Within ωB97X-D3(BJ), gaseous Ni(CO)2(PF3)⁺ (doublet, cation of: dicarbonyl(trifluorophosphine)nickel) is found to have a Hirshfeld atomic charge of Ni of 0.21 e, a Hirshfeld charge q(CO) of each carbonyl ligand of 0.24 e, a Hirshfeld partial charge on PF₃ of 0.32 e, a spin population (Hirshfeld) of the nickel atom of 0.88, a Hirshfeld spin per CO of 0.04 and a Hirshfeld spin population on the trifluorophosphine ligand of 0.04.